Simulation summary

| formula | space group | theory | volume [Å³/atom] |
|---|---|---|---|
| CrAgIn8 | R-3m | r²SCAN | 27.8 |
| Nd2Zr3N3 | P2_1/m | r²SCAN | 17.5 |
| InGe3N5 | P2_12_12_1 | r²SCAN | 13.4 |
| Ag2ZnI4 | I-4 | r²SCAN | 35.9 |
| Ba2Mn2Fe7AlO16 | P2 | r²SCAN+U | 12.9 |
| BiFe4SbO9 | Pmc2_1 | r²SCAN+U | 13.5 |
| La2CuTi2O8 | Pc | HSE | 13.2 |
| Ca5VP4 | P1 | r²SCAN | 24.4 |